{"formula": "amorphous InGaZnO4 with a low mass density of 5.53 g cm⁻³", "case": "Zn atom (bonded to 3 O and 1 H; to 4 O without the defect; 1.77 Å from the defect) at an O vacancy holding one H (charge +1; as H on metal; the missing O was bonded to 1 In, 1 Ga and 2 Zn; nearest metals Ga at 1.9 Å, Zn at 2.0 Å, In at 2.3 Å, Zn at 2.6 Å and Ga at 3.5 Å)", "xc": "r²SCAN", "remark": "not checked against measurements; a learned potential made the glass; without the cell's charged background, about 0.2 eV higher per unit of positive charge; with the core hole its sign may differ", "initial-state Zn 1s binding energy relative to the average for zinc in the defect-free film [eV]": 0.66, "initial-state Zn 1s core-level shift (CLS) from the same atom's binding energy in the pristine structure [eV]": 0.87}
{"formula": "amorphous InGaZnO_x (In/Ga/Zn molar ratio 1/1/4)", "case": "Zn atom (bonded to 4 O; 3.37 Å from the defect) at an O vacancy holding two H (charge 0; as two H on metals; the missing O was bonded to 4 Zn; nearest metals Zn at 1.9 Å, Zn at 2.0 Å, Zn at 2.1 Å, Zn at 2.1 Å and Zn at 3.7 Å)", "xc": "r²SCAN", "remark": "not checked against measurements; a learned potential made the glass; includes a lasting rearrangement of the glass; with the core hole its sign may differ", "initial-state Zn 1s binding energy relative to the average for zinc in the defect-free film [eV]": -0.10, "initial-state Zn 1s core-level shift (CLS) from the same atom's binding energy in the pristine structure [eV]": -0.02}
{"formula": "amorphous In-Ga-Zn oxide (In:Ga:Zn = 1:1:2)", "case": "Zn atom (bonded to 3 O; to 4 O without the defect; 1.76 Å from the defect) at an O vacancy (charge 0; the missing O was bonded to 1 In and 3 Zn; nearest metals In at 1.6 Å, Zn at 1.8 Å, Zn at 2.3 Å, Zn at 2.4 Å and Ga at 3.6 Å)", "xc": "r²SCAN", "remark": "not checked against measurements; a learned potential made the glass; with the core hole its sign may differ", "initial-state Zn 1s binding energy relative to the average for zinc in the defect-free film [eV]": 0.52, "initial-state Zn 1s core-level shift (CLS) from the same atom's binding energy in the pristine structure [eV]": 0.74}
{"formula": "amorphous In-Zn oxide (In:Zn = 1:1)", "case": "Zn atom (bonded to 4 O; 3.53 Å from the defect) at an O vacancy (charge +2; the missing O was bonded to 3 In and 1 Zn; nearest metals Zn at 2.1 Å, In at 2.4 Å, In at 2.6 Å, In at 2.7 Å and Zn at 2.8 Å)", "xc": "r²SCAN", "remark": "not checked against measurements; a learned potential made the glass; without the cell's charged background, about 0.2 eV higher per unit of positive charge; with the core hole its sign may differ", "initial-state Zn 1s binding energy relative to the average for zinc in the defect-free film [eV]": 0.41, "initial-state Zn 1s core-level shift (CLS) from the same atom's binding energy in the pristine structure [eV]": 0.07}
{"formula": "amorphous In-Ga-Zn oxide (In:Ga:Zn = 2:2:1)", "case": "Zn atom (bonded to 5 O; to 4 O without the defect; 3.06 Å from the defect) at interstitial H (charge -1; as H on metal; nearest metals Ga at 1.6 Å, In at 1.9 Å, Ga at 2.7 Å, Zn at 3.1 Å and Ga at 3.2 Å)", "xc": "r²SCAN", "remark": "not checked against measurements; a learned potential made the glass; usually not the lowest form at this charge; without the cell's charged background, about 0.2 eV higher per unit of positive charge; with the core hole its sign may differ", "initial-state Zn 1s binding energy relative to the average for zinc in the defect-free film [eV]": -0.26, "initial-state Zn 1s core-level shift (CLS) from the same atom's binding energy in the pristine structure [eV]": -0.07}
{"formula": "amorphous Ga-Zn oxide (Ga:Zn = 1:1)", "case": "Zn atom (bonded to 3 O; to 4 O without the defect; 2.58 Å from the defect) at an O vacancy holding two H (charge +2; as one H on metal and a hydroxyl; the missing O was bonded to 2 Ga and 2 Zn; nearest metals Ga at 1.8 Å, Zn at 2.6 Å, Zn at 2.9 Å, Ga at 3.0 Å and Zn at 3.1 Å)", "xc": "r²SCAN", "remark": "not checked against measurements; a learned potential made the glass; without the cell's charged background, about 0.2 eV higher per unit of positive charge; with the core hole its sign may differ", "initial-state Zn 1s binding energy relative to the average for zinc in the defect-free film [eV]": 0.81, "initial-state Zn 1s core-level shift (CLS) from the same atom's binding energy in the pristine structure [eV]": 0.42}
{"formula": "amorphous GaZnO_x (Ga/Zn = 1/5)", "case": "Zn atom (bonded to 4 O; to 5 O without the defect; 3.90 Å from the defect) at an O vacancy holding two H (charge +2; as one H on metal and a hydroxyl; the missing O was bonded to 2 Ga and 1 Zn; nearest metals Ga at 1.4 Å, Zn at 1.9 Å, Ga at 2.3 Å, Zn at 3.6 Å and Zn at 3.6 Å)", "xc": "r²SCAN", "remark": "not checked against measurements; a learned potential made the glass; includes a lasting rearrangement of the glass; without the cell's charged background, about 0.2 eV higher per unit of positive charge; with the core hole its sign may differ", "initial-state Zn 1s binding energy relative to the average for zinc in the defect-free film [eV]": 0.04, "initial-state Zn 1s core-level shift (CLS) from the same atom's binding energy in the pristine structure [eV]": 0.16}
{"formula": "amorphous InGaZnO_x (In/Ga/Zn molar ratio 1/2/1)", "case": "Zn atom (bonded to 3 O and 1 H; to 4 O without the defect; 1.71 Å from the defect) at an O vacancy holding one H (charge +1; as H on metal; the missing O was bonded to 1 Ga and 3 Zn; nearest metals Zn at 1.7 Å, Zn at 1.9 Å, Zn at 2.1 Å, Ga at 2.7 Å and In at 3.5 Å)", "xc": "r²SCAN", "remark": "not checked against measurements; a learned potential made the glass; without the cell's charged background, about 0.2 eV higher per unit of positive charge; with the core hole its sign may differ", "initial-state Zn 1s binding energy relative to the average for zinc in the defect-free film [eV]": 0.36, "initial-state Zn 1s core-level shift (CLS) from the same atom's binding energy in the pristine structure [eV]": 0.58}
{"formula": "amorphous In-Ga-Zn oxide (In:Ga:Zn = 3:1:1)", "case": "Zn atom (bonded to 4 O; 2.50 Å from the defect) at interstitial H (charge -1; as H on metal; nearest metals Zn at 1.7 Å, In at 1.9 Å, Zn at 2.5 Å, Ga at 3.0 Å and In at 3.1 Å)", "xc": "r²SCAN", "remark": "not checked against measurements; a learned potential made the glass; usually not the lowest form at this charge; without the cell's charged background, about 0.2 eV higher per unit of positive charge; with the core hole its sign may differ", "initial-state Zn 1s binding energy relative to the average for zinc in the defect-free film [eV]": 0.07, "initial-state Zn 1s core-level shift (CLS) from the same atom's binding energy in the pristine structure [eV]": 0.04}
{"formula": "amorphous In-Ga-Zn oxide (In:Ga:Zn = 1:3:6)", "case": "Zn atom (bonded to 4 O; 2.59 Å from the defect) at interstitial H (charge -1; as a hydroxyl; nearest metals Ga at 2.3 Å, Zn at 2.4 Å, Zn at 2.5 Å, Zn at 2.6 Å and Zn at 2.6 Å)", "xc": "r²SCAN", "remark": "not checked against measurements; a learned potential made the glass; metals trap two of the electrons, and in HSE06 such forms are almost never as stable as charge +1; includes a lasting rearrangement of the glass; without the cell's charged background, about 0.2 eV higher per unit of positive charge; with the core hole its sign may differ", "initial-state Zn 1s binding energy relative to the average for zinc in the defect-free film [eV]": -0.07, "initial-state Zn 1s core-level shift (CLS) from the same atom's binding energy in the pristine structure [eV]": -0.05}
{"formula": "amorphous GaZnO_x (Ga/Zn = 2/1)", "case": "Zn atom (bonded to 5 O; 3.61 Å from the defect) at interstitial H (charge +1; as a hydroxyl; nearest metals Ga at 2.2 Å, Ga at 2.3 Å, Ga at 2.6 Å, Ga at 2.8 Å and Ga at 3.4 Å)", "xc": "r²SCAN", "remark": "not checked against measurements; a learned potential made the glass; without the cell's charged background, about 0.2 eV higher per unit of positive charge; with the core hole its sign may differ", "initial-state Zn 1s binding energy relative to the average for zinc in the defect-free film [eV]": -0.14, "initial-state Zn 1s core-level shift (CLS) from the same atom's binding energy in the pristine structure [eV]": 0.04}
{"formula": "amorphous InGaZnO_x (In/Ga/Zn molar ratio 2/1/1)", "case": "Zn atom (neighbours O at 1.87, 1.93, 2.07 and 2.10 Å; nearest metal In at 3.02 Å), melt-quench model no. 5, without defects", "xc": "r²SCAN", "remark": "not checked against measurements; a learned potential made the glass", "initial-state Zn 1s binding energy relative to the average for zinc in the defect-free film [eV]": 0.01}
{"formula": "amorphous InGaZnO_x (In/Ga/Zn molar ratio 4/2/3)", "case": "Zn atom (bonded to 4 O; 3.63 Å from the defect) at interstitial H (charge -1; as H on metal; nearest metals Zn at 1.7 Å, In at 2.0 Å, Zn at 2.4 Å, Ga at 3.2 Å and In at 3.2 Å)", "xc": "r²SCAN", "remark": "not checked against measurements; a learned potential made the glass; usually not the lowest form at this charge; without the cell's charged background, about 0.2 eV higher per unit of positive charge; with the core hole its sign may differ", "initial-state Zn 1s binding energy relative to the average for zinc in the defect-free film [eV]": -0.45, "initial-state Zn 1s core-level shift (CLS) from the same atom's binding energy in the pristine structure [eV]": -0.25}
{"formula": "amorphous In-Zn oxide (In:Zn = 1:3)", "case": "Zn atom (bonded to 3 O; 2.12 Å from the defect) at an O vacancy (charge 0; the missing O was bonded to 2 In and 2 Zn; nearest metals In at 1.4 Å, Zn at 2.1 Å, In at 2.7 Å, Zn at 3.2 Å and Zn at 3.3 Å)", "xc": "r²SCAN", "remark": "not checked against measurements; a learned potential made the glass; includes a lasting rearrangement of the glass; with the core hole its sign may differ", "initial-state Zn 1s binding energy relative to the average for zinc in the defect-free film [eV]": 0.71, "initial-state Zn 1s core-level shift (CLS) from the same atom's binding energy in the pristine structure [eV]": 0.30}
{"formula": "amorphous InZnO_x (In/Zn = 1/5)", "case": "Zn atom (bonded to 4 O; 3.98 Å from the defect) at an O vacancy holding one H (charge -1; as H on metal; the missing O was bonded to 4 Zn; nearest metals Zn at 1.8 Å, Zn at 1.9 Å, Zn at 2.2 Å, Zn at 2.8 Å and Zn at 3.4 Å)", "xc": "r²SCAN", "remark": "not checked against measurements; a learned potential made the glass; it may ionize in a larger cell; metals trap two of the electrons, and in HSE06 such forms are almost never as stable as charge +1; without the cell's charged background, about 0.2 eV higher per unit of positive charge; with the core hole its sign may differ", "initial-state Zn 1s binding energy relative to the average for zinc in the defect-free film [eV]": 0.22, "initial-state Zn 1s core-level shift (CLS) from the same atom's binding energy in the pristine structure [eV]": 0.03}
{"formula": "amorphous InGaZnO_x (In/Ga/Zn molar ratio 5/1/3)", "case": "Zn atom (bonded to 5 O; 2.62 Å from the defect) at interstitial H (charge -1; as a hydroxyl; nearest metals Zn at 2.3 Å, Zn at 2.6 Å, Zn at 2.6 Å, In at 2.7 Å and Ga at 3.0 Å)", "xc": "r²SCAN", "remark": "not checked against measurements; a learned potential made the glass; it may ionize in a larger cell; metals trap two of the electrons, and in HSE06 such forms are almost never as stable as charge +1; without the cell's charged background, about 0.2 eV higher per unit of positive charge; with the core hole its sign may differ", "initial-state Zn 1s binding energy relative to the average for zinc in the defect-free film [eV]": 0.01, "initial-state Zn 1s core-level shift (CLS) from the same atom's binding energy in the pristine structure [eV]": -0.02}
{"formula": "amorphous InZnO_x (In/Zn = 1/2)", "case": "Zn atom (bonded to 4 O; 3.35 Å from the defect) at an O vacancy (charge +2; the missing O was bonded to 1 In and 3 Zn; nearest metals In at 2.3 Å, Zn at 2.4 Å, Zn at 2.5 Å, Zn at 2.7 Å and Zn at 3.3 Å)", "xc": "r²SCAN", "remark": "not checked against measurements; a learned potential made the glass; without the cell's charged background, about 0.2 eV higher per unit of positive charge; with the core hole its sign may differ", "initial-state Zn 1s binding energy relative to the average for zinc in the defect-free film [eV]": 0.05, "initial-state Zn 1s core-level shift (CLS) from the same atom's binding energy in the pristine structure [eV]": -0.05}
{"formula": "amorphous InGaZnO_x (In/Ga/Zn molar ratio 1/3/2)", "case": "Zn atom (bonded to 4 O; 3.62 Å from the defect) at an O vacancy holding one H (charge +1; as H on metal; the missing O was bonded to 1 Ga and 3 Zn; nearest metals Ga at 1.7 Å, Zn at 2.1 Å, Zn at 2.1 Å, Zn at 2.3 Å and Ga at 3.0 Å)", "xc": "r²SCAN", "remark": "not checked against measurements; a learned potential made the glass; without the cell's charged background, about 0.2 eV higher per unit of positive charge; with the core hole its sign may differ", "initial-state Zn 1s binding energy relative to the average for zinc in the defect-free film [eV]": 0.57, "initial-state Zn 1s core-level shift (CLS) from the same atom's binding energy in the pristine structure [eV]": 0.03}
{"formula": "amorphous InGaZnO_x (In/Ga/Zn molar ratio 2/1/2)", "case": "Zn atom (bonded to 4 O; 3.29 Å from the defect) at an O vacancy (charge +2; the missing O was bonded to 1 In and 2 Ga; nearest metals Ga at 2.6 Å, In at 2.7 Å, Ga at 2.8 Å, Zn at 3.3 Å and Ga at 3.3 Å)", "xc": "r²SCAN", "remark": "not checked against measurements; a learned potential made the glass; without the cell's charged background, about 0.2 eV higher per unit of positive charge; with the core hole its sign may differ", "initial-state Zn 1s binding energy relative to the average for zinc in the defect-free film [eV]": 0.45, "initial-state Zn 1s core-level shift (CLS) from the same atom's binding energy in the pristine structure [eV]": -0.13}
{"formula": "amorphous InGaZnO_x (In/Ga/Zn molar ratio 5/1/6)", "case": "Zn atom (bonded to 4 O; 3.52 Å from the defect) at an O vacancy (charge +2; the missing O was bonded to 1 In, 1 Ga and 2 Zn; nearest metals In at 2.2 Å, Zn at 2.6 Å, Zn at 2.8 Å, Ga at 2.9 Å and Zn at 3.0 Å)", "xc": "r²SCAN", "remark": "not checked against measurements; a learned potential made the glass; the structure isn't a minimum in HSE06; without the cell's charged background, about 0.2 eV higher per unit of positive charge; with the core hole its sign may differ", "initial-state Zn 1s binding energy relative to the average for zinc in the defect-free film [eV]": -0.01, "initial-state Zn 1s core-level shift (CLS) from the same atom's binding energy in the pristine structure [eV]": -0.01}
{"formula": "amorphous InGaZnO_x (In/Ga/Zn molar ratio 4/1/1)", "case": "Zn atom (bonded to 4 O; 2.82 Å from the defect) at an O vacancy (charge +2; the missing O was bonded to 3 In and 1 Ga; nearest metals Ga at 2.1 Å, In at 2.5 Å, In at 2.5 Å, In at 2.6 Å and Zn at 2.8 Å)", "xc": "r²SCAN", "remark": "not checked against measurements; a learned potential made the glass; without the cell's charged background, about 0.2 eV higher per unit of positive charge; with the core hole its sign may differ", "initial-state Zn 1s binding energy relative to the average for zinc in the defect-free film [eV]": 0.01, "initial-state Zn 1s core-level shift (CLS) from the same atom's binding energy in the pristine structure [eV]": 0.12}
{"formula": "amorphous GaZnO_x (Ga/Zn = 1/2)", "case": "Zn atom (bonded to 4 O; 2.63 Å from the defect) at an O vacancy holding two H (charge 0; as two H on metals; the missing O was bonded to 1 Ga and 3 Zn; nearest metals Zn at 1.6 Å, Ga at 1.9 Å, Zn at 1.9 Å, Zn at 3.0 Å and Zn at 3.2 Å)", "xc": "r²SCAN", "remark": "not checked against measurements; a learned potential made the glass; with the core hole its sign may differ", "initial-state Zn 1s binding energy relative to the average for zinc in the defect-free film [eV]": -0.14, "initial-state Zn 1s core-level shift (CLS) from the same atom's binding energy in the pristine structure [eV]": -0.10}